First-principles data

* gas-phase dissociative electron attachment e⁻ + PhSH → C6H5S (SMILES [S]c1ccccc1) + H⁻, parent molecule: benzenethiol: r²SCAN-D4//ωB97X-D3(BJ) (remark: not checked against measurements) minimum energy thermochemically required for the reaction at 0 K 2.59 eV
* gas-phase dissociative ionization e⁻ + SiMe(NH2) → SiMe⁺ + NH2 + 2 e⁻: PBE0-D3(BJ)//ωB97X-D3(BJ) (remark: not checked against measurements) minimum energy thermochemically required for the reaction at 0 K 11.48 eV
* electron ionization of gaseous Si(SiH₃)F₂ with neutral loss of SiF₂ to leave SiH₃⁺ and 2 free electrons: B2GP-PLYP-D3(BJ)//ωB97X-D3(BJ) (remark: not checked against measurements) minimum energy thermochemically required for the reaction at 0 K 9.25 eV
* electron ionization of gaseous RuBr(CO)₃ with neutral loss of RuBr(CO)₂ to leave CO⁺ and 2 free electrons: B2GP-PLYP-D3(BJ)//ωB97X-D3(BJ) (remark: not checked against measurements) minimum energy thermochemically required for the reaction at 0 K 15.33 eV
* the gas-phase dissociative ionization e⁻ + LaOF → LaF + O⁺ + 2 e⁻: B2GP-PLYP-D3(BJ)//ωB97X-D3(BJ) (remark: not checked against measurements) minimum energy thermochemically required for the reaction at 0 K 20.92 eV
* gas-phase ion-pair formation e⁻ + GeH(OMe)2 → GeH(OMe)⁻ + OCH3⁺ (rearranged) + e⁻: ωB97M-V//ωB97X-D3(BJ) (remark: not checked against measurements) minimum energy thermochemically required for the reaction at 0 K 8.63 eV
* gas-phase dissociative electron attachment e⁻ + SiH2(NCMe) → SiH(NCMe)⁻ + H, NCMe: acetonitrile: CCSD(T)//ωB97X-D3(BJ) (remark: not checked against measurements) minimum energy thermochemically required for the reaction at 0 K 1.92 eV
* electron ionization of gaseous Sn(OH)₄ with neutral loss of Sn(OH)₃ to leave OH⁺ and 2 free electrons: B2GP-PLYP-D3(BJ)//ωB97X-D3(BJ) (remark: not checked against measurements) minimum energy thermochemically required for the reaction at 0 K 16.67 eV
* CCl + Br⁺ + 2e⁻ channel in the electron ionization of gas-phase CClBr: CCSD(T)//ωB97X-D3(BJ) minimum energy thermochemically required for the reaction at 0 K 14.25 eV
* gas-phase dissociative electron attachment e⁻ + C2F5CH2OH → CF3CF2CH2⁻ (much stretched) + OH, parent molecule: 2,2,3,3,3-pentafluoro-1-propanol: B2GP-PLYP-D3(BJ)//ωB97X-D3(BJ) (remark: not checked against measurements) minimum energy thermochemically required for the reaction at 0 K 2.15 eV
* gas-phase dissociative ionization e⁻ + iPr-fmd → CH3CHNCHNCH(CH3)2⁺ + CH3 + 2 e⁻, parent molecule: the neutral radical of the N,N'-diisopropylformamidinato ligand: ωB97M-V//ωB97X-D3(BJ) (remark: not checked against measurements) minimum energy thermochemically required for the reaction at 0 K 9.50 eV
* gas-phase EI fragmentation TaCl₂I + e⁻ → [TaCl₂]⁺ + I + 2e⁻: ωB97M-V//ωB97X-D3(BJ) (remark: not checked against measurements; includes a large, rough spin-orbit shift; a ground state's spin is unsure) minimum energy thermochemically required for the reaction at 0 K 11.00 eV
* gas-phase DEA reaction Ge₂H₄ + e⁻ → GeH₂GeH + H⁻, parent molecule: digermene: CCSD(T)//ωB97X-D3(BJ) (remark: not checked against measurements) minimum energy thermochemically required for the reaction at 0 K 2.26 eV
* ion-pair production in the gas phase (e + TaCl₂ → TaCl⁺ + Cl⁻ + e): CCSD(T)//ωB97X-D3(BJ) (remark: not checked against measurements; a ground state's spin is unsure) minimum energy thermochemically required for the reaction at 0 K 9.03 eV
* gas-phase DEA reaction CBr₂ + e⁻ → CBr + Br⁻: PBE0-D3(BJ)//ωB97X-D3(BJ) (remark: not checked against measurements) minimum energy thermochemically required for the reaction at 0 K -0.51 eV
* SnH(OH) + H⁺ + 2e⁻ channel in the electron ionization of gas-phase SnH₂(OH): r²SCAN-D4//ωB97X-D3(BJ) (remark: not checked against measurements) minimum energy thermochemically required for the reaction at 0 K 15.22 eV
* the gas-phase ion-pair formation e⁻ + PMe3 → PMe2⁺ + CH3⁻ + e⁻: B2GP-PLYP-D3(BJ)//ωB97X-D3(BJ) (remark: not checked against measurements) minimum energy thermochemically required for the reaction at 0 K 10.98 eV
* the gas-phase ion-pair formation e⁻ + CuO → Cu⁺ + O⁻ + e⁻: PBE0-D3(BJ)//ωB97X-D3(BJ) (remark: not checked against measurements) minimum energy thermochemically required for the reaction at 0 K 9.33 eV
* ion-pair production in the gas phase (e + Co(O)H → CoH⁺ + O⁻ + e): B2GP-PLYP-D3(BJ)//ωB97X-D3(BJ) (remark: not checked against measurements) minimum energy thermochemically required for the reaction at 0 K 10.75 eV
* electron-impact production of Br⁺ from gaseous AlBr with neutral Al and 2 free electrons in the final state: CCSD(T)//ωB97X-D3(BJ) (remark: not checked against measurements) minimum energy thermochemically required for the reaction at 0 K 16.14 eV
* the gas-phase dissociative electron attachment e⁻ + SiCl3(NEtMe) → SiCl2(NEtMe) + Cl⁻: r²SCAN-D4//ωB97X-D3(BJ) (remark: not checked against measurements) minimum energy thermochemically required for the reaction at 0 K 1.01 eV
* gas-phase DEA reaction TeH(SiH₃) + e⁻ → Te(SiH₃) + H⁻: B2GP-PLYP-D3(BJ)//ωB97X-D3(BJ) (remark: not checked against measurements) minimum energy thermochemically required for the reaction at 0 K 2.12 eV
* dissociative electron attachment to gas-phase H₂NO yielding NH₂⁻ + O: B2GP-PLYP-D3(BJ)//ωB97X-D3(BJ) (remark: not checked against measurements) minimum energy thermochemically required for the reaction at 0 K 3.06 eV
* dissociative electron attachment to gas-phase NbS₂ yielding NbS⁻ + S: ωB97M-V//ωB97X-D3(BJ) (remark: not checked against measurements; a ground state's spin is unsure; spin-contaminated) minimum energy thermochemically required for the reaction at 0 K 3.60 eV
* gas-phase ion-pair formation e⁻ + GaCl3(NHMe2) → GaCl2(NHMe2)⁺ + Cl⁻ + e⁻: ωB97M-V//ωB97X-D3(BJ) (remark: not checked against measurements) minimum energy thermochemically required for the reaction at 0 K 7.34 eV
* the gas-phase dissociative electron attachment e⁻ + CH2 → CH⁻ + H: B2GP-PLYP-D3(BJ)//ωB97X-D3(BJ) (remark: not checked against measurements) minimum energy thermochemically required for the reaction at 0 K 3.13 eV
* gas-phase dissociative electron attachment e⁻ + LaH(NHMe)2 → La(NHMe)2 + H⁻: r²SCAN-D4//ωB97X-D3(BJ) (remark: not checked against measurements) minimum energy thermochemically required for the reaction at 0 K 2.15 eV
* gas-phase dissociative electron attachment e⁻ + NsBu2 → CH3CH2CH(CH3)N + CH3CHCH2CH3⁻, parent molecule: di-sec-butylaminyl radical: PBE0-D3(BJ)//ωB97X-D3(BJ) (remark: not checked against measurements) minimum energy thermochemically required for the reaction at 0 K 3.36 eV
* gas-phase dissociative ionization e⁻ + InMe(NH2)2 → InMe(NH2) + NH2⁺ + 2 e⁻: ωB97M-V//ωB97X-D3(BJ) (remark: not checked against measurements) minimum energy thermochemically required for the reaction at 0 K 14.28 eV
* gas-phase dissociative electron attachment e⁻ + MeCpH → MeCp + H⁻, parent molecule: 1-methylcyclopentadiene: PBE0-D3(BJ)//ωB97X-D3(BJ) (remark: not checked against measurements) minimum energy thermochemically required for the reaction at 0 K 2.67 eV
* gas-phase EI fragmentation ZrH₂Cl + e⁻ → [ZrH₂]⁺ + Cl + 2e⁻: PBE0-D3(BJ)//ωB97X-D3(BJ) (remark: not checked against measurements; a structure keeps a stray imaginary mode) minimum energy thermochemically required for the reaction at 0 K 12.28 eV
* gas-phase dissociative ionization e⁻ + BH2(SiMe3) → BH2 + SiMe3⁺ + 2 e⁻: PBE0-D3(BJ)//ωB97X-D3(BJ) (remark: not checked against measurements) minimum energy thermochemically required for the reaction at 0 K 9.82 eV